Calculated properties

[RPBE] trigonal Cu-Al compound Cu2Al3 (space group P-3m1), C in an interstitial position (C(i)) (remark: not checked against measurements): ΔEf relative to the most stable C site (Cu-rich limit set by E_f = 0 for a native defect) = 0.71 eV, ΔEf relative to the most stable C site (Al-rich limit set by E_f = 0 for a native defect) = 1.03 eV, ΔEf relative to the most stable C site (midpoint chemical potentials) = 0.87 eV
[scalar-relativistic PBE0] manganese–tellurium neutral-atom pair in isolation, lowest-energy state found, classical scattering from the repulsive branch, as a function of c.m. collision energy (remark: not checked against measurements): diffusion cross section at 100 eV = 4.58 Å², diffusion cross section at 300 eV = 2.84 Å², diffusion cross section at 1000 eV = 1.49 Å², diffusion cross section at 3000 eV = 0.782 Å²
[RPBE] Ni substituting for Si at the (101) twin boundary in MnP-type NiSi, one antisite atom per 1.01 nm² (remark: not checked against measurements; the fracture surfaces are metastable): segregation energy at the free surface minus that at the interface per antisite atom (both negative if bound), with the antisite atom in its as-cleaved surface site = -0.41 eV
[LAK on r2SCAN geometries] indium gallium oxide (amorphous, 3 In per 1 Ga), O atom (bonded to 3 In and 1 Ga; 2.65 Å from the defect) at an O vacancy (charge 0; the missing O was bonded to 3 In and 1 Ga; nearest metals Ga at 1.6 Å, In at 1.9 Å, In at 2.4 Å, In at 2.5 Å and In at 3.7 Å) (remark: such values missed their lab check; a learned potential made the glass; the sign means little, as η is near 1): ¹⁷O quadrupolar coupling constant C_Q = 1.71 MHz
[scalar-relativistic LDA] an isolated pair of neutral Sc and Au atoms, lowest electronic state found, relative to the separate atoms (remark: not checked against measurements): interatomic potential at 1.3 Å = 36.91 eV, interatomic potential at 1.4 Å = 22.64 eV, interatomic potential at 1.5 Å = 13.35 eV, interatomic potential at 1.6 Å = 7.352 eV, interatomic potential at 1.8 Å = 0.568 eV, interatomic potential at 2 Å = -2.325 eV
[HSE06] β-Ga2O3, Ta substitutional on Ga (TaGa), lowest formation energy configuration for each q (remark: not checked against measurements): P_min (q = +2, EF at VBM), lowest principal value of the elastic dipole tensor Pij (P > 0 for expansion) = 4.9 eV, middle eigenvalue of the elastic dipole tensor, charge state +2, EF at the valence band maximum (positive for lattice expansion) = 8.5 eV, most positive principal value of the elastic dipole tensor for charge state +2, Fermi level pinned at the VBM (positive for an expansive defect) = 8.5 eV
[rev-vdW-DF2] bare m-HfO2(001) surface, ordered monolayer of the carboxylic acid C3H6O2 (R-COOH → RCOO* + H*, R = ethyl, H* on a surface anion), Γ = 2.53 molecules nm⁻², 2/cell (remark: not checked against measurements; includes a rearrangement of the surface): energy change per molecule on reaction of the gas with the uncoated surface (negative if energy is released) = -2.79 eV, area-normalized reaction energy with respect to the uncoated substrate and the vapor (negative values favorable) = -7.0 eV/nm²
[r2SCAN+rVV10] HfF4(100) carrying one additional HfF4 formula unit, added Hf atom (originally bonded to 6 F) carrying 1 PMe3, A = 1.52 nm² per surface cell: Bader charge q of the hafnium atom = 2.78 e, Σq_Bader over the ligands = 0.27 e, displacement of the Hf atom away from the surface = 0.16 Å, smallest bond length linking the hafnium atom to the surface = 2.09 Å, residual coordination number of the Hf atom to the surface = 4
[DD-PBE0] O at an interstitial site in amorphous Ga-Zn oxide (Ga:Zn = 5:1 at. ratio), at a site where it rests at charge 0 as a peroxide ion, with O bonded to Zn at 2.05 Å, Ga at 2.11 Å, Ga at 2.34 Å, and O bonded to Ga at 1.83 Å, Fermi level at the conduction band minimum, against ½O2 (remark: a learned potential made the glass; not checked against measurements, and a related check on crystals missed; a single hole may be bound too weakly; one site in one model): formation energy of the defect in the -1 charge state = -0.70 eV
[HSE06-D3//r2SCAN+rVV10] EtOH adsorbed on bare MgO(100), molecularly adsorbed at 0.71 per nm²: adsorbate binding energy Eb (more negative = stronger binding) = -0.84 eV
[GGA-PBEsol] Si substituting for Ti at the coincidence interface of C54 TiSi2(001) with Ru(0001), one antisite atom per 0.79 nm², matched at 1:3 surface cells, rotated by 29.9°, Ru strained by 2% and 1.4%, with a the shortest axis and c the longest (remark: not checked against measurements; an idealized interface, with no sites tried inside the Ru): energy of the solute at its most stable segregation site minus that on a substitutional site in bulk TiSi2 = -2.47 eV
[harmonic transition-state theory on RPBE//rev-vdW-DF2] C2H5* → C2H4* + H* on Co/Si-terminated CoSi2(110) (remark: the barrier may be too low, as DFT didn't follow the whole path): log₁₀ of the forward rate constant kf (s⁻¹) at 200 °C = 4.5, log₁₀ of the forward rate constant kf (s⁻¹) at 300 °C = 5.9, log₁₀ of the forward rate constant kf (s⁻¹) at 400 °C = 6.9, log10 of the reverse rate constant in s⁻¹ at 300 °C, per site at unit coverages = 5.7
[HSE06 on r2SCAN geometries] non-crystalline In–Ga–Zn oxide with [In]:[Ga]:[Zn] = 3:1:2, H atom (neighbours Zn at 1.62 Å (which has 3 O), Zn at 1.84 Å (4 O); nearest O at 2.38 and 2.72 Å) at an O vacancy holding two H (charge 0; as two H on metals; the missing O was bonded to 2 In, 1 Ga and 1 Zn; nearest metals In at 2.1 Å, In at 2.1 Å, Ga at 2.3 Å, Zn at 2.8 Å and Ga at 3.3 Å) (remark: such values missed their lab check, which had only other elements; a learned potential made the glass; includes a lasting rearrangement of the glass): C_Q (e²qQ/h) of ²H = 0.055 MHz, electric field gradient asymmetry parameter = 0.39
[rev-vdW-DF2] surface step CH2CH* + O* → CH2C* + OH* on the (321) face of molybdenum (remark: this method missed its lab check): activation energy Ea (reference: reactants adsorbed separately) = 1.15 eV
[ωB97M-V/SMD//B3LYP-D4 with no outer waters] the aqueous conversion of [Cu(H2O)4]⁺ (tetrahedral, singlet) to [Cu(H2O)2]⁺ (linear, singlet), balanced by liquid water (remark: not checked against measurements): ΔG° at 25 °C = -0.9 kJ mol⁻¹
[HSE06] InGaZnO4 (space group P2/m), Os on Ga's site, with its cations ordered, net spin 2 μB at charge +1 and 3 μB at charge 0 (remark: a lower electronic state was found; such energies were too low in their lab check): vertical photoionization energy for electron emission from charge state 0 = 1.48 eV, vertical photoluminescence energy for hole capture at charge 0 = 1.54 eV
[ωB97M-V//ωB97X-D3(BJ)] the gas-phase dissociation BMe2(CH2tBu) → BMe(CH2tBu) + CH3 (remark: not checked against measurements): bond dissociation energy D_0 = 4.38 eV
[GGA-PBEsol] amorphous SiO2 with 4.1 OH per nm², band of the antisymmetric Si-Cl stretch of Cl bonded to Si (mixed with the skeletal bend at Si bonded to three Cl and O; the lower in wavenumber of 2 such; one mode per cell) at the reacting site after the step O-H* + SiCl4 → O-SiCl3* + HCl, 1.5 nm² cell (remark: one small patch, and a learned potential made the glass; the product may have lower forms): d_avg of the bonds involved in the stretching mode = 2.042 Å
[PBEsol on r2SCAN+rVV10 geometries] proton bonded to O at the 180° domain wall on (100) in polar orthorhombic (Pca2₁) HfO2, defect of charge +1 at the 3-coordinated O site (0.25, 0.75, 0.25) in paraelectric parent coordinates, one per 51 Å² of wall, tetragonal pattern unreversed, polar layers unshifted, oxygen staying within its cation tetrahedron as the wall advances (remark: not checked against measurements; the fixed cell favours places midway through a step; depends on the cell's width; a lower path may be missing; uncorrected for its images' field, which can attract the wall): Eb (wall step through the defect, easier direction) = 0.546 eV, energy barrier for the domain wall to step through the defect in the harder direction = 0.591 eV, overall energy barrier for the domain wall to pass the defect, easier direction = 0.600 eV, overall DW propagation barrier across the defect site (harder direction) = 0.614 eV
[r²SCAN] amorphous In-Ga-Zn oxide (In:Ga:Zn = 3:1:1), O atom (bonded to 3 In and 1 Zn at 2.06 to 2.36 Å), defect-free, quenched sample 1 (remark: such values missed their lab check; a learned potential made the glass): ¹⁷O quadrupolar coupling constant C_Q = 2.07 MHz, electric field gradient asymmetry parameter = 0.83
[optB88-vdW//rev-vdW-DF2] Mo(CO)5* dissociation to Mo(CO)4* + CO* on Si-terminated MoSi2(112) (tetragonal phase) (remark: the same calculation in rev-vdW-DF2 missed its lab check): intrinsic activation energy of the surface step, from the adsorbed reactant = 0.47 eV
[r²SCAN] Cl-substituted beta-Ga2O3 (C2/m, O-site fraction 1.11%, dopant concentration 6.3×10²⁰ cm⁻³), periodic array of neutral dopants, site beside 3 Ga (1 of them tetrahedral), at the undoped r2SCAN lattice, no spin-orbit coupling (remark: not checked against measurements): EV(doped) − EV(undoped) with the host cores aligned = -0.005 eV, retained spectral weight at the valence band maximum (VBM) = 98 %, percentage contribution of chlorine to the valence band maximum (VBM) = 0.6 %, dopant-induced CB edge shift (host-core reference) = -0.005 eV, fraction of spectral weight preserved at the conduction band edge = 99 %, Cl character of the CBM = 0.5 %
[rev-vdW-DF2] hfac* + N2H4* → Hhfac* + NH2NH* on Ru(0001), Hhfac: hexafluoroacetylacetone (enol), hfac: hexafluoroacetylacetonate (remark: not checked against measurements): ΔE_rxn (species adsorbed separately) = -0.27 eV
[r²SCAN] diffusion of the N vacancy along the (11-22) twin boundary in WC-type TaN (remark: not checked against measurements): segregation energy of the defect from the TaN lattice interior (negative = trapped at the boundary) = -1.61 eV